First-principles data

According to r²SCAN, the β′-Mg9Si5(10-13) surface has a surface energy σ of 0.9 J/m^2.

At the r²SCAN level, the Bi3S4(0001) surface (R-3m) shows a surface energy σ of 0.0 J/m^2.

According to r2SCAN+rVV10, the (110) surface of Li8Cu3HgGe4 (P-43m) has a surface energy σ of 1.0 J/m^2.

According to r²SCAN, the beta-plumbic oxide(210) surface has a surface energy σ of 1.0 J/m^2.

According to r2SCAN+rVV10, the (100) surface of TlV3O9 (Cc) has a surface energy σ of 0.7 J/m^2.

According to r²SCAN, the (010) surface of LaRhPdSn2 (P21/m) has a surface energy σ of 1.1 J/m^2.

According to r²SCAN, the (10-11) surface of Ti3SiC2 (P63/mmc) has a surface energy σ of 2.3 J/m^2.

According to r²SCAN, the BaCdPbP2(0001) surface (R-3m) has a surface energy σ of 0.1 J/m^2.

At the r²SCAN level, the Y2TeO6(01-11) surface (P321) shows a surface energy σ of 1.4 J/m^2.

At the r²SCAN level, the KAg2SbS4(001) surface (I-42m) (remark: may be polar) shows a surface energy σ of 0.6 J/m^2.

At the r²SCAN level, the ZnIn4P4Te(0001) surface (R3m) shows a surface energy σ of 0.1 J/m^2.

According to r²SCAN, the corundum-type diindium trioxide(01-12) surface (R-3c) has a surface energy σ of 1.3 J/m^2.

At the r2SCAN+rVV10 level, the PoTe(100) surface (P2) shows a surface energy σ of 0.3 J/m^2.

At the r2SCAN+rVV10 level, the PbGeSe2(11-20) surface (R3m) shows a surface energy σ of 0.4 J/m^2.

At the r2SCAN+rVV10 level, the Cd4SiAs4(103) surface (I41/amd) shows a surface energy σ of 0.6 J/m^2.

According to r2SCAN+rVV10, the LaBi2Te4I(11-20) surface (R3m) has a surface energy σ of 0.6 J/m^2.